Calculated properties

compound & case & method & remark & segregation energy from the same sort of site in bulk NiSi (negative if bound) (most stable site) [eV] \\
\hline
Al replacing Ni at a (011) twin boundary in NiSi (MnP-type) & segregant areal density 1.51 nm^-2 & r2SCAN & not checked against measurements & -0.68 \\